Calculated properties

r2SCAN+U run on Sr3CoNb2O9 (space group C2/m) finished: net moment = 0.0 μB/atom
r2SCAN+U run on Rb2NaVOF5 (space group I4mm) finished: field gradient Vzz (Rb) = 0.54 ×10²¹ V/m², field gradient's asymmetry (Rb) = 0.47, quadrupole coupling size (Rb) = 1.76 MHz, highest NQR line (Rb) = 0.911 MHz, field gradient Vzz (Na) = -0.16 ×10²¹ V/m², field gradient's asymmetry (Na) = 0.00
DFT-r2SCAN run on IrZn5 (space group Cmmm) finished: elastic constant (C44) = 77.9 GPa, elastic constant (C55) = 78.2 GPa, elastic constant (C66) = 45.4 GPa
DFT-r2SCAN run on LaNiOs (space group Imma) finished: reflectance (450 nm) = 51 %, reflectance (550 nm) = 56 %, reflectance (633 nm) = 58 %, reflectance (650 nm) = 59 %